formula & symmetry & system & method & result \\
\hline
ZnIn$_8$ & No. 139 & - & DFT-PBEsol & volume 24.1 Å^3/atom \\
InAl$_3$N$_3$Sb & No. 156 & - & r2SCAN+rVV10 & mass density 5.023 g/cm^3; average distance from each atom to its closest neighbor 2.042 Å; lattice constant a 3.119 Å; lattice constant c 14.11 Å; first-shell ⟨d⟩ at the In site 2.269 Å \\
TaPt4Al5 & P4/mmm & - & DFT-PBEsol & volume 14.7 Å^3/atom \\
TaCoNi$_2$Si$_5$ & No. 44 & - & DFT-PBEsol & mean density of states in a window of roughly ±0.2 eV centred on E$_F$ 0.315 states/eV per atom \\
PtPdGe2 & Pmn21 & -0.75% biaxial strain in the (001) plane & DFT-r2SCAN & volume 16.2 Å^3/atom \\
MgCu$_2$SiSSe$_3$ & No. 8 & +0.8% biaxial strain parallel to (001) & DFT-PBEsol & volume 20.8 Å^3/atom \\
Zr$_3$AlTe & No. 63 & - & DFT (LDA) & volume 23.1 Å^3/atom \\
HgCd$_3$STe$_3$ & No. 160 & - & MACE-MPA-0 (machine-learned potential) & bulk elastic modulus 36 GPa \\